TiMgSiO5 [P1]; r2SCAN; stiffness matrix element C24: 26.2 GPa; stiffness matrix element C25: 13.7 GPa; stiffness matrix element C26: -48.8 GPa; stiffness matrix element C34: 12.4 GPa; stiffness matrix element C35: 23.5 GPa; stiffness matrix element C36: -22.6 GPa
Ga4MnZnS8 [C2]; r2SCAN; stiffness matrix element C11: 87.5 GPa; stiffness matrix element C12: 38.7 GPa; stiffness matrix element C13: 13.3 GPa; stiffness matrix element C22: 74.9 GPa; stiffness matrix element C23: 38.8 GPa; stiffness matrix element C33: 87.6 GPa
Rb3CrO6H6 [R-3c]; r2SCAN+U; stiffness matrix element C11: 58.0 GPa; stiffness matrix element C12: 25.8 GPa; stiffness matrix element C13: 14.5 GPa; stiffness matrix element C33: 38.6 GPa; stiffness matrix element C44: 11.9 GPa; stiffness matrix element C14: -2.3 GPa
ordered La3PSe1.5S0.5 [C2/m]; r2SCAN+rVV10; stiffness matrix element C46: -12.1 GPa